Simulation summary

compound & symmetry & system & functional & remark & result \\
\hline
rhombohedral LaBN2 & R-3m & -2.25% (10-10) biaxial strain, out-of-plane dimension fixed & PET-MAD-S 1.6 (machine-learned potential) & - & energy relative to the unstrained cell 13.42 meV/atom; mean in-plane stress, positive in tension -6.085 GPa \\
tungstenite (WS2) & P6_3/mmc & (0001) plane strained biaxially by -1% & vdW-DF3-opt1 & - & energy relative to the unstrained cell 3.642 meV/atom; mean in-plane stress, positive in tension -3.079 GPa \\
GaGeP & P3m1 & +3% shear strain between [0001] and [11-20] & Hartree-Fock+SOC & - & energy relative to the unstrained cell 3.823 meV/atom; shear stress 1.841 GPa \\
AgAlO2 & P63/mmc & +2% uniaxial strain along [0001] & r2SCAN & - & energy relative to the unstrained cell 6.421 meV/atom; uniaxial stress, positive in tension 9.151 GPa \\
tiemannite (HgSe) & - & uniaxial strain ∥ [111]: -0.5% & PBEsol+D3(BJ) & - & energy relative to the unstrained cell 0.133 meV/atom; uniaxial stress, positive in tension -0.270 GPa \\
LiRhF4 & Cmmm & -1.2% uniaxial strain along [010] & r2SCAN & - & energy relative to the unstrained cell 0.279 meV/atom; uniaxial stress, positive in tension -0.688 GPa \\
monoclinic Ba2Bi2O2S3 & C2/m & (100) plane strained biaxially by -2.25% & r2SCAN & - & energy relative to the unstrained cell 6.170 meV/atom; mean in-plane stress, positive in tension -1.827 GPa \\
rhombohedral ordered Ga0.75Al0.25P0.5As0.5 & R3m & +3% (11-20) biaxial strain, out-of-plane dimension fixed & PBEsol & - & energy relative to the unstrained cell 21.26 meV/atom; mean in-plane stress, positive in tension 4.965 GPa \\
rhombohedral SnBi2Se2Te2 & R3m & (0001) plane strained biaxially by -1.6% & vdW-DF-cx & - & energy relative to the unstrained cell 3.530 meV/atom; mean in-plane stress, positive in tension -1.117 GPa \\
tetragonal PtS & P4_2/mmc & sheared by +1.5% between the [110] and [001] axes & r2SCAN & - & energy relative to the unstrained cell 0.380 meV/atom; shear stress 0.435 GPa \\
β-TeO3 & - & uniaxial strain ∥ [0001]: +3% & r²SCAN+D3(BJ) & - & energy relative to the unstrained cell 7.184 meV/atom; uniaxial stress, positive in tension 6.930 GPa \\
tetragonal SrCu2O2 & I4_1/amd & uniaxial strain ∥ [110]: -1.6% & PBEsol & - & energy relative to the unstrained cell 0.694 meV/atom; uniaxial stress, positive in tension -0.974 GPa \\
layered perovskite Rb2MgF4 & - & uniaxial strain ∥ [100]: +2% & PBEsol & - & energy relative to the unstrained cell 1.361 meV/atom; uniaxial stress, positive in tension 1.322 GPa \\
wurtzite CdS & - & uniaxial strain ∥ [11-20]: +2% & PBEsol & - & energy relative to the unstrained cell 1.374 meV/atom; uniaxial stress, positive in tension 0.971 GPa \\
rhombohedral Ba2BiNbO6 & R-3 & +2% (0001) biaxial strain, out-of-plane dimension fixed & r²SCAN+D3(BJ)-ATM & - & energy relative to the unstrained cell 12.26 meV/atom; mean in-plane stress, positive in tension 5.960 GPa \\
tetragonal Pd2Ag2Al & I4/mmm & sheared by +3% between the [100] and [001] axes & EAM (force field) & - & energy relative to the unstrained cell 2.420 meV/atom; shear stress 1.601 GPa \\
monoclinic ordered In0.25Ga0.25Al0.5P0.5Sb0.5 & P2 & (001) plane strained biaxially by +2.4% & PET-OMat-S (machine-learned potential) & - & energy relative to the unstrained cell 7.679 meV/atom; mean in-plane stress, positive in tension 1.877 GPa \\
rhombohedral ordered GaP0.2As0.2Sb0.6 & R3m & +1.6% (10-10) biaxial strain, out-of-plane dimension fixed & r2SCAN & - & energy relative to the unstrained cell 5.804 meV/atom; mean in-plane stress, positive in tension 2.176 GPa \\
3R-WSe2 & - & (0001) plane strained biaxially by +0.5% & PET-OMAD-S+D3(BJ) (machine-learned potential) & - & energy relative to the unstrained cell 0.692 meV/atom; mean in-plane stress, positive in tension 1.220 GPa \\
C-type Lu2Si2O7 & - & +3% (100) biaxial strain, out-of-plane dimension fixed & PBEsol+D3(BJ) & - & energy relative to the unstrained cell 20.96 meV/atom; mean in-plane stress, positive in tension 8.641 GPa \\
monoclinic In2Te & C2/m & -4.5% (001) biaxial strain, out-of-plane dimension fixed & r2SCAN & doubtful & energy relative to the unstrained cell 41.93 meV/atom; mean in-plane stress, positive in tension -4.782 GPa \\
rhombohedral LiAuH2 & R-3m & ε = -3% along [11-20], all other strain components zero & PBEsol & - & energy relative to the unstrained cell 2.460 meV/atom; uniaxial stress, positive in tension -2.223 GPa \\
trigonal ordered Sn0.5Ge0.25Si0.25 & P3m1 & +1.5% (11-20) biaxial strain, out-of-plane dimension fixed & GFN1-xTB (tight binding) & - & energy relative to the unstrained cell 4.427 meV/atom; mean in-plane stress, positive in tension 1.705 GPa \\
rhombohedral SrB2PtO6 & R-3 & +3% (11-20) biaxial strain, out-of-plane dimension fixed & r2SCAN & - & energy relative to the unstrained cell 17.08 meV/atom; mean in-plane stress, positive in tension 7.362 GPa \\
anticotunnite Li2O & - & ε = +1.6% along [100], all other strain components zero & PET-OMAD-S (machine-learned potential) & - & energy relative to the unstrained cell 1.108 meV/atom; uniaxial stress, positive in tension 2.890 GPa \\
monoclinic Sr4GeTeI2 & P2/m & uniaxial strain ∥ [100]: -1.5% & rev-vdW-DF2 & - & energy relative to the unstrained cell 1.028 meV/atom; uniaxial stress, positive in tension -0.568 GPa \\
rhombohedral LaScIn2O6 & R-3 & uniaxial strain ∥ [11-20]: +0.8% & r2SCAN & - & energy relative to the unstrained cell 0.547 meV/atom; uniaxial stress, positive in tension 1.450 GPa \\
trigonal NaGeO6I & P312 & (0001) plane strained biaxially by -3% & LDA & - & energy relative to the unstrained cell 22.36 meV/atom; mean in-plane stress, positive in tension -9.919 GPa \\
GaAlB2Sb4 & Pmm2 & +3% biaxial strain in the (001) plane, other dimensions held & r2SCAN & - & energy relative to the unstrained cell 20.19 meV/atom; mean in-plane stress, positive in tension 4.303 GPa \\
rhombohedral ZnPbF6 & R-3 & uniaxial strain ∥ [1-100]: +3% & r2SCAN & - & energy relative to the unstrained cell 1.092 meV/atom; uniaxial stress, positive in tension 0.817 GPa \\
monoclinic Na2Li2SnO4 & C2/m & uniaxial strain ∥ [100]: +1.5% & LDA & - & energy relative to the unstrained cell 0.867 meV/atom; uniaxial stress, positive in tension 1.616 GPa \\
rhombohedral ordered Mg0.4Cd0.6S0.6Te0.4 & R3m & uniaxial strain ∥ [11-20]: +1.6% & r2SCAN & - & energy relative to the unstrained cell 1.026 meV/atom; uniaxial stress, positive in tension 0.723 GPa \\